compound, symmetry, system, method, plasma frequency of the Drude term [eV]
NiPo2, No. 164, -, "r²SCAN+rVV10, from the optical spectrum", 5.40
Ti2CdC, P63/mmc, -, "r²SCAN+rVV10, from the optical spectrum", 4.20
ordered AgCd0.5Zn0.5, No. 123, "wavelength: 633, thickness: 10", "r²SCAN, from the optical spectrum", 8.87
Y3ZnC, No. 63, -, "r²SCAN, from the optical spectrum", 1.96